Calculated properties

Zn4SbP3I4 (space group Cm) | r²SCAN+D3(BJ) | computed E$_{g}$: 0.00 eV
rhombohedral ordered PbS$_{0.5}$Te$_{0.5}$ (space group No. 166) | HSE06 | computed max. energy gap near E$_{F}$: 0.948 eV | computed occupied-unoccupied gap: 0.948 eV
ScInZnSe3 (space group P21/m) | r2SCAN | hole effective mass m$_{h}$* harmonically averaged over directions: 0.548 m₀
Pt$_{2}$PdIn$_{4}$, (10$\bar{1}$1) thin film, about 7 Å thick, orientation given in the ordered crystal's axes, with gallium in place of the outermost indium | WC | vacuum work function: 4.55 eV
tetragonal Pb$_{3}$SeTe$_{2}$(1 1 0) slab (space group No. 129), 9.6-Å-thick slab | HSE06 | E$_{vac}$ − E$_{CBM}$: 3.58 eV
NbTe3 (space group P21/m) | HSE06+D3(BJ) (remark: doubtful: it includes the strain energy of another functional's geometry) | E$_{form}$: -0.39 eV per atom
rhombohedral Hf$_{2}$Ta$_{2}$V$_{3}$C$_{7}$ (space group No. 166) | PET-OMat-S (machine-learned potential) | E$_{form}$: -0.63 eV per atom
Cu2GeSeTe2 (space group Cmc21), neutral Te vacancy, 36-atom cell | r2SCAN | mean outward NN displacement Δr around the defect: 0.302 Å | largest atomic shift in the host crystal: 0.629 Å